PBE run on orthorhombic Ge₂CO₆ [C222, orthorhombic] finished: formation enthalpy = -1.2 eV per atom
r2SCAN run on orthorhombic CsAsBr₄ [Cmmm, orthorhombic] finished: formation enthalpy = -1.0 eV per atom
LAK run on ReRu [R-3m] (remark: doubtful: it includes the strain energy of another functional's geometry) finished: formation enthalpy = 0.1 eV per atom
RPBE run on NaReO4 [I41/a] (remark: doubtful: it includes the strain energy of another functional's geometry) finished: formation enthalpy = -1.7 eV per atom [experimental value: formation enthalpy -1043.5 kJ/mol]
r2SCAN run on orthorhombic KBiNb₂O₆ (potassium bismuth niobium oxide) [Pmm2, orthorhombic] (remark: doubtful: it includes the strain energy of another functional's geometry) finished: formation enthalpy = -2.3 eV per atom
PET-OMat-S (machine-learned potential) run on hexagonal intermetallic Co₅Pd₃ [P-6m2, hexagonal] finished: formation enthalpy = 0.1 eV per atom
PBE run on MoS2, sheet finished: formation enthalpy = -0.7 eV per atom
r2SCAN run on tetragonal potassium tetrafluoroscandate (KScF₄) [I-4m2, tetragonal] finished: formation enthalpy = -3.7 eV per atom
PET-OMat-S+D3(BJ) (machine-learned potential) run on InGa3Te2Se2 [P3m1] finished: formation enthalpy = -0.4 eV per atom
PET-MAD-S 1.6 (machine-learned potential) run on trigonal GaAlBP₃ [P3m1, trigonal] finished: formation enthalpy = -0.3 eV per atom
PBE run on monoclinic InGaAl₂P₄ (indium gallium aluminum phosphide) [Cm, monoclinic] finished: formation enthalpy = -0.5 eV per atom
PBE+U run on monoclinic Ag₅FeSi₂O₈ [C2, monoclinic] finished: formation enthalpy = -1.5 eV per atom